Computed values

BaCaAg2Sn2 [Imm2], -2.25% biaxial strain in the (100) plane by DFT (LDA) => theoretical electronic band gap 0.00 eV
Al3 In3 Mn2 Ru4 [I4/mmm, No. 139], keeping the Mn₂Fe₄Al₃In₃ lattice by DFT-PBEsol (remark: doubtful: two programs disagree under PBEsol) => mean density of states in a window of roughly ±0.4 eV centred on EF 0.885 states/eV per atom, largest single-site spin moment (m_max) 2.685 Bohr magnetons
GaAlB2As4 [Amm2] by DFT (LDA) => cell volume per atom 17.6 Å³ per atom
zinc oxide (ZnO), (101̄0) biaxial strain, ε = +1.2% by DFT (LDA) => strain energy Es 2.003 meV atom⁻¹, average in-plane stress (σxx + σyy)/2 (tensile > 0) 2.332 GPa
Ba1 O3 Sr2 [Immm, No. 71] by DFT-PBEsol (remark: doubtful) => CBM effective mass 0.50 m₀
LaAuOS [Cmme] by MACE-MPA-0+D3(BJ) (machine-learned potential) (remark: without LO-TO splitting) => highest Γ-point phonon frequency 454 1/cm
O8 Si3 Sn1 [Cmmm, No. 65], keeping the GeSi₃O₈ lattice by DFT (LDA) => theoretical Eg (direct) 4.859 eV
Cd1 O6 Sn2 Sr1 [R3, No. 146] by DFT-HSE06 (remark: doubtful: it includes the strain energy of another functional's geometry) => energy of mixing ΔE_mix (reference states: CdSnO₃ and SrSnO₃, both in space group R3̄) -1.465 meV atom⁻¹
germanium carbide (GeC) [R3̄m, No. 166] by DFT-HSE06 => theoretical electronic band gap 1.21 eV
As1 Fe4 Sb1 [Imma, No. 74] by DFT-PBEsol => magnetization M 1.36 μ_B/atom
L11 CuNi [R-3m] by DFT-r2SCAN (remark: doubtful) => magnetization M 0.21 μ_B/atom
As1 B3 N2 [P3m1, No. 156], at p = 4 GPa by DFT-PBEsol => phonon resistivity ρph perpendicular to c at room temperature 13.68 μΩ cm, phonon-limited resistivity along the c axis at room temperature 24.25 μΩ cm, λe-ph 0.434, electron mean free path at room temperature 11.35 nm
Be3 Se4 Zn1 [P4̄3m, No. 215], (110) biaxial strain, ε = +1% by PBEsol on HSE06 bands with spin–orbit coupling => directionally averaged electron mobility at room temperature 181.5 cm²/(V s), electron mobility at room temperature averaged over directions in the strained plane 192.3 cm²/(V s), μe at room temperature (⊥ strained plane) 159.9 cm²/(V s), 300 K hole mobility μp, avg. over crystal directions 130.8 cm²/(V s), hole mobility at room temperature averaged over directions in the strained plane 88.91 cm²/(V s), hole mobility μh normal to the plane of strain at room temperature 214.5 cm²/(V s)
La1 Si1 Zn1 [P6₃/mmc, No. 194] by DFT-PBEsol => cell volume per atom 21.7 Å³ per atom
F3 Mo1 O3 Rb3 [R3, No. 146] by DFT-PBEsol => lowest Γ-point phonon frequency excluding acoustic modes (imaginary reported as negative) 62.64 1/cm, average high-frequency dielectric constant 2.578, direction-averaged n(0) 1.605, birefringence (ne − no) -0.070 [experimental value: F3 Mo1 O3 Rb3 (phase not stated): refractive index = 1.583 (at 589 nm)]
O2 Si1 V1 [R3̄m, No. 166] by LDA+U => cell volume per atom 9.4 Å³ per atom